Simulation summary

- BeCdZn2S4 (I-42m): PET-OMat-S (machine-learned potential) E_f -0.82 eV atom⁻¹